{"compound": "reduced-density amorphous InGaZnO4 (ρ = 5.24 g cm⁻³)", "system": "O atom (bonded to 1 In, 1 Ga and 1 Zn; 3.94 Å from the defect) at interstitial H (charge +1; as a hydroxyl; nearest metals Ga at 2.3 Å, Zn at 2.5 Å, In at 2.6 Å, Ga at 2.8 Å and Zn at 3.4 Å)", "method": "HSE06 on r²SCAN geometries", "remark": "such values missed their lab check; a learned potential made the glass; includes a lasting rearrangement of the glass", "electric quadrupole coupling constant C_Q of the O-17 nucleus [MHz]": 5.47}